Computed values

Calculations on PdNi3Si4 (Pm) (-3% biaxial strain in the (001) plane) with GFN1-xTB (tight binding) (remark: doubtful: it relaxed to a cell whose proportions differ from the given one's by over 8%) yield an E_strained − E_unstrained of 9.631 meV atom⁻¹ and a mean in-plane stress (negative in compression) of -3.379 GPa. With r²SCAN, we obtain for Ga₃AsP₂O₁₂ (C2) (+1.6% (001) biaxial strain, out-of-plane dimension fixed) an E_strained − E_unstrained of 0.949 meV atom⁻¹ and a mean in-plane stress (negative in compression) of 1.236 GPa. With GGA-PBE, we obtain for Ti₂CaBaO₆ (Imm2) (-2% uniaxial deformation along [100]) an E_strained − E_unstrained of 3.643 meV atom⁻¹ and a uniaxial stress σ (positive in tension) of -4.499 GPa. With GGA-PBE, we obtain for Y4Bi3Sb (Pm-3m) (+3% shear strain between [110] and [001]) (remark: doubtful) an E_strained − E_unstrained of 0.753 meV atom⁻¹. Calculations on In₄Se₃S (P3m1) (+1.5% (0001) biaxial strain, out-of-plane dimension fixed) with PBE+D3(BJ) yield an E_strained − E_unstrained of 2.666 meV atom⁻¹ and a mean in-plane stress (negative in compression) of 1.242 GPa. Calculations on a sheet of ZrSeTe (+1% biaxial strain in its plane) with LDA yield an E_strained − E_unstrained of 1.155 meV atom⁻¹ and a mean in-plane stress (σxx + σyy)/2 (negative in compression) of 0.632 N/m. With MACE-MPA-0 (machine-learned potential), we obtain for Ti₃NbO₈ (Pmm2) ((010) biaxial strain, ε = +1.2%) an E_strained − E_unstrained of 2.328 meV atom⁻¹ and a mean in-plane stress (negative in compression) of 1.692 GPa. Calculations on Co₂WMoTa₄ (P4/mmm) ((110) biaxial strain, ε = +0.75%) with CHGNet 0.3.0 (machine-learned potential) yield an E_strained − E_unstrained of 0.648 meV atom⁻¹ and a mean in-plane stress (negative in compression) of 0.838 GPa. Calculations on Zr2CN (C2/m) (-2.4% uniaxial strain along [010]) with LDA (remark: doubtful) yield an E_strained − E_unstrained of 9.401 meV atom⁻¹. With PET-OMat-S (machine-learned potential), we obtain for LaMn2Li3 (P6/mmm) (-1.2% uniaxial strain along [1-100]) an E_strained − E_unstrained of 0.244 meV atom⁻¹ and a uniaxial stress σ (positive in tension) of -0.351 GPa. Calculations on SiGe₃ (P-4m2) ((001) biaxial strain, ε = -3%) with HSE (remark: doubtful: it includes the strain energy of another functional's geometry) yield an E_strained − E_unstrained of 28.51 meV atom⁻¹. With GGA-PBEsol, we obtain for Y2CoAgBi2 (R3m) (-1% biaxial strain in the (0001) plane) an E_strained − E_unstrained of 2.228 meV atom⁻¹ and a mean in-plane stress (negative in compression) of -1.503 GPa.